formula & symmetry & theory & mean atomic volume [Å³ per atom] \\
\hline
AlAs₅In₅P & Pm, #6 & MACE-MPA-0 (machine-learned potential) & 27.9 \\